Simulation summary

Within r2SCAN meta-GGA, Sc3CuGa2 (P-3m1) is found to have a formation energy from the elements of -0.54 eV atom⁻¹. Ti2Pd3Pt3 (#194) was studied in r2SCAN meta-GGA, where its formation energy from the elements equals -0.81 eV atom⁻¹. Sc3ZrO (C2/m) was studied in r2SCAN meta-GGA, where its formation energy from the elements equals -1.23 eV atom⁻¹. Within optB86b-vdW, BiSb2Te4 (#166) is found to have a formation energy from the elements of -0.09 eV atom⁻¹. InO (#139) was studied in r2SCANh, where its formation energy from the elements equals -1.55 eV atom⁻¹. Within r2SCAN+rVV10, Al2TeSe4 (I4/m) is found to have a formation energy from the elements of -0.72 eV atom⁻¹. BaIr2B2 (#139) was studied in r2SCAN meta-GGA, where its formation energy from the elements equals -0.60 eV atom⁻¹. AsHS2 (#33) was studied in DFT (PBEsol), where its formation energy from the elements equals -0.17 eV atom⁻¹.